r2SCAN predicts that Co$_{4}$LaP$_{4}$Y (P4/mmm, No. 123) has a La 5d partial density of states at the Fermi level per eV per La atom of 0.52, a La 4f partial density of states at the Fermi level per eV per La atom of 0.12, an Y 4d partial density of states at the Fermi level per eV per Y atom of 0.38, a Co 3d partial density of states at the Fermi level per eV per Co atom of 0.53 and a P 3p partial density of states at the Fermi level per eV per P atom of 0.21.